First-principles data

- reaction of Ta(OH)2F3 with H2O to form Ta(OH)3F2 and HF in the gas phase: ωB97X-D3(BJ) r(Ta–F) of the reacting bond in the first reactant 1.89 Å, Ta-F Mayer BO (reacting bond, reactant 1) 0.99, Hirshfeld charge of Ta in the first reactant 0.96 e, r(H-O) for the reacting bond of reactant 2 0.96 Å, Mayer bond order of the reacting H-O bond in the second reactant 1.00
- BAs (F-43m), uniaxial tension along [111] superimposed on a constant hydrostatic pressure of 4 GPa, other stress components relaxed, stress and strain relative to the hydrostatic state: RPBE (remark: not checked against measurements) ideal strength in tension (first peak of the true stress vs. strain curve) 29.2 GPa, engineering tensile strain at peak stress 15 %
- Al2O3 on cation-terminated In0.5Ga0.5As(001), Al atom (bonded to 4 O at 1.69 to 1.97 Å; 2.8 Å from the defect's centre; 3.4 Å into the amorphous Al2O3 from the interface) at an O vacancy (charge +2; 0.8 Å into the amorphous Al2O3 from the interface) in a stack: r2SCAN ΔSCF on HSE06 geometries (remark: atoms' shifts narrowly missed their lab check; one small model of the interface; the alloy is an ordered stand-in; atoms move off their sites; the frozen core made Al's shifts 12% off in test molecules) Al 2p core-level shift relative to the same atom in the defect-free structure 0.99 eV
- bare AlN(10-10), ordered monolayer of the phosphonic acid C4H11O3P (R-PO(OH)2 → RPO3H* + H*, R = butyl, H* on a surface anion), 3.24 molecules per nm², 1 per cell: rev-vdW-DF2 (remark: this kind of calculation missed its lab check; such tilts were far too large; protons moved, so the layer isn't quite the equation's product) tilt angle of the tails relative to the surface normal 67 deg
- clean Mo(110) surface, band of the W-F stretch of F bonded to Mo and W (2 modes per cell) at the reacting site before the step WF5* → WF4* + F* (earlier: WF6 dissociates at its bond to F), 1.1 nm² surface cell: r2SCAN+rVV10 average length of the stretching bonds 1.977 Å, bond-projected interatomic force constant in Cartesian coordinates 12.8 eV/Å²
- amorphous oxide of In and Zn in the atomic ratio 2:1, 48 In atoms, defect-free quenched configuration #8: HSE06 on r2SCAN geometries (remark: such values missed their lab check, which had only other elements; a learned potential made the glass) average absolute nuclear quadrupole coupling constant C_Q of ¹¹⁵In across all sites 207 MHz, average magnitude of C_Q(¹¹⁵In) for the 3 In atoms bonded to 4 O 282 MHz, average magnitude of C_Q(¹¹⁵In) for the 22 In atoms bonded to 5 O 223 MHz, average magnitude of C_Q(¹¹⁵In) for the 23 In atoms bonded to 6 O 183 MHz
- HNMe2 adsorbed on bare anatase TiO2(001), adsorbed without dissociation, 0.78/nm²: rev-vdW-DF2//r2SCAN+rVV10 (remark: the real surface's reconstruction is left out; the surface is metastable, as it has a lower form; a bond of the surface opens) adsorption energy, defined as E(adsorbate/surface) − E(surface) − E(free adsorbate) -1.88 eV
- pristine GaAs(110), Cl atom (bonded to B; Cl-B 1.90 Å; one of 2 alike) of intact adsorbed BCl3, 0.74 nm⁻² coverage: PBEsol ΔSCF on r2SCAN+rVV10 geometries (remark: its lab check passed, but had no case like this) Cl 2p3/2 core ionization energy (relative to the vacuum level of the surface with no adsorbate, calibrated using one experimental peak) 204.25 eV
- •C≡Si3 center with S added close to the SiO2/4H-SiC{0001} interface, 0.9 Å from the SiO2/4H-SiC(000-1) C-face interface (interface 2), on the 4H-SiC side: r2SCAN (remark: one site in one model; the site was built around H, so may be tight; a lower structure may be missing; its depth differs with its charge; not checked against measurements) detachment energy of sulfur as a free atom, with the charge state staying at 0 2.54 eV, binding energy relative to an isolated S atom (positive if bound) with the Fermi level at the 4H-SiC valence band maximum 2.84 eV, E_bind(S) (isolated-atom reference, exothermic positive, EF at midgap of 4H-SiC) 2.54 eV
- CH3N(C)CHCHO* dissociation to CH3N(C)CHCO* + H* at the (0001) surface of cobalt: harmonic transition-state theory on r2SCAN+rVV10//rev-vdW-DF2 (remark: the same calculation in rev-vdW-DF2 missed its lab check on barriers) log10 of the forward rate constant in s⁻¹ at 200 °C 6.0, log10 of the forward rate constant in s⁻¹ at 300 °C 7.1, log10 of the forward rate constant in s⁻¹ at 400 °C 7.9, base-10 logarithm of the per-site reverse rate constant in s⁻¹ at 300 °C and unit coverages 3.1
- amorphous Si3N4 surface with 4.3 F/nm² and 4.3 NH/nm², etch step (*N)2(*NH)SiF + F2(g) → (*N)2SiF2···*NHF (F2 adding across the Si-N back bond (to *NH)), initial d(Si–F) = 1.59 Å and d(Si–N) = 1.69, 1.80, 1.84 Å at the reacting Si, cell area 1.16 nm²: r2SCAN+rVV10 (remark: its edge-sharing tetrahedra may be unusually reactive; one patch of a glass that a learned potential made; one site of one small amorphous model; other bonds change too; the surface is metastable, as it has a lower form) ZPE correction to ΔE_rxn (product relative to separated reactants) 0.09 eV
- CHCHCHCHCCH* dissociation to CHCHCCHCCH* + H* at the (100) surface of iridium: rev-vdW-DF2 (remark: this method missed its lab check) activation energy from the adsorbed reactant 0.67 eV
- N on O's site near the interface of amorphous HfO2 on amorphous InGa3Zn2O8, 0.6 Å into the amorphous InGa3Zn2O8 from interface 1, at a site bonded to 1 Ga + 1 Hf + 1 Zn: HSE06 (remark: one site in one model; a metastable level; the glass itself may hold the carrier; this method missed its lab check; includes rebonding) charge transition level above the a-InGa3Zn2O8 VBM for 0 → -1, at the fixed geometry of the initial charge state 3.88 eV, E_rel (q: 0 → -1, after the vertical transition) 1.46 eV, charge transition level above the a-InGa3Zn2O8 VBM for -1 → 0, at the fixed geometry of the initial charge state 0.56 eV, E_rel (q: -1 → 0, after the vertical transition) 1.85 eV, mass-weighted displacement ΔQ between charge states 0 and -1 13.5 amu^½ Å
- interstitial oxygen near the interface between amorphous Al2O3 and the underlying amorphous InGaZn4O7, 0.7 Å into the amorphous Al2O3 from interface 1, bonded to 1 Al + 3 Zn at charge +1, bonded to 1 Al + 1 Ga + 1 Zn at charge -2: r2SCAN (remark: one site in one model; a metastable level in HSE06; the glass itself may hold the carrier; not converged with the cell's size; the same calculation in HSE06 missed its lab check) (-1/-2) charge transition level above the VBM of amorphous InGaZn4O7 0.65 eV
- dried amorphous SiO2 surface with strained, exposed Si and a free OH density of 1.4 nm⁻², Co atom (bonded to 7 C, and to Si of the surface) of intact adsorbed CoCp(CO)2, 0.69 nm⁻² coverage: PBEsol ΔSCF on r2SCAN+rVV10 geometries (remark: its lab check passed, but had no case like this; one small patch, and a learned potential made the glass; the surface is metastable, as it has a lower form; its calibration, in a metal, may not carry over; at best metastable, as a reacted form is lower; less sure for a transition metal in a compound) Co 2p3/2 core ionization energy (relative to the vacuum level of the surface with no adsorbate, calibrated using one experimental peak) 787.47 eV
- hydroxylated monoclinic ZrO2(-111) surface (4.5 bridging OH/nm²), Al atom (bonded to 3 C, and to O of the surface) of intact adsorbed AlEt3, 0.75 nm⁻² coverage: r2SCAN+rVV10 (remark: a bond of the surface opens) d_min(Al–C) 1.98 Å, longest Al-C bond distance 2.03 Å, interatomic distance of the Al-O bond (adsorbate to substrate) 1.87 Å, height relative to the topmost heavy atom of the surface before adsorption 1.8 Å
- NiSi (Pnma), F-O pair (F off-centre on a vacant Si site and O off-centre on a vacant Ni site), MnP type structure, 96-site supercell, 2.45 Å apart, on lattice sites 2.31 Å apart, sharing no host neighbours, F beside 3 Ni, O beside 2 Si: RPBE on rescaled r2SCAN geometries (remark: not checked against measurements; may include binding to the vacancies beside the guests; the interaction reaches far, so further shells and periodic images may matter) pair binding energy (positive when binding is favorable) 0.675 eV
- BSG (Si30B8O72, B:Si = 4:15), one HF molecule: PBE0-D3(BJ) on r2SCAN+rVV10 geometries (remark: not checked against measurements; the glass is a bond-switching model; in some cells one of the path's saddles is unconfirmed, so the barrier may be too low) median percolation barrier for permeation through 5 glass cells, each measured from the free gas 0.12 eV, median of ETS − E_min for diffusion over 5 cells (TS: highest point of the easiest path through the glass, min: lowest-energy site) 0.58 eV
- beta-Ga2O3 (C2/m), Be on Ga's site next to Cl on O's site, charge +1, spin 1/2, on the Ga site with 4 O at a mean 1.84 Å and the O site with 3 Ga at a mean 1.91 Å, about C1 symmetry, nucleus: Ga with 6 O at 1.91 to 2.10 Å, 2.1 Å from the atom with the most spin: r2SCAN on HSE06 geometries net spin within the atom's Voronoi cell -0.005 electrons
- aqueous cleavage of the Si-O bond of Si(OH)3-OPO(OH)2 (a cluster model of phosphosilicate glass) by F⁻ with NH4⁺, 3 additional explicit water molecules, 1 M preassociated etchant, associative pathway: ωB97M-V/C-PCM//B3LYP-D4 (remark: this method missed its lab check; the change with temperature is unreliable) log10 of the pseudo-first-order Eyring rate constant per bond in s⁻¹ at 80 °C and 1 mol/L preassociated etchant 7.9
- hydroxylated α-Al2O3(0001), with 15.3 bridging OH per nm², reaction O-GaMe2* + H2O → O-GaMe(OH)* + CH4 (co-reactant's ligand exchange; following O-H* + GaMe3 → O-GaMe2* + CH4; the grafted Ga is bonded to one O and one OH of the surface), cell area 1.37 nm²: r2SCAN+rVV10 (remark: includes a rearrangement of the surface) ZPE contribution to the adsorption energy of the intact reactant 0.10 eV
- chlorine transfer to the surface (SiHCl3* → SiHCl2* + Cl*) on Si-terminated C54-TiSi2(111) with an initial I adatom density of 5.9 nm⁻², supercell area of 1.36 nm²: harmonic transition-state theory on RPBE//rev-vdW-DF2 (remark: the layer has a lower arrangement that the search missed; the surface itself rearranges; only an estimate, as no saddle converged) log10 of the reactive uptake coefficient at 300 °C, excluding site blocking by the layer -31.8
- GaP, Te substituting for P complexed with H in an interstitial position, charge 0, atom: Ga with 1 H at 1.62 Å, 3 P at 2.34 Å and 1 Te at 3.03 Å, 1.6 Å from the defect: r2SCAN ground-state partial charge on gallium from Bader analysis 0.84 e, defect-induced change in the Bader charge on gallium 0.04 e
- amorphous In-Ga-Zn-O (In:Ga:Zn = 2:3:1), O atom (bonded to 1 In and 2 Ga; 2.10 Å from the defect) at interstitial H (charge +1; as a hydroxyl; nearest metals Zn at 2.3 Å, Ga at 2.6 Å, In at 2.6 Å, In at 2.7 Å and Ga at 2.9 Å): r2SCAN (remark: not checked against measurements; a learned potential made the glass; without the cell's charged background, about 0.2 eV higher per unit of positive charge; with the core hole its sign may differ) initial-state O 1s binding energy relative to the average for oxygen in the defect-free film 0.47 eV, O 1s binding energy shift in the initial-state approximation, relative to the same atom without the defect 0.27 eV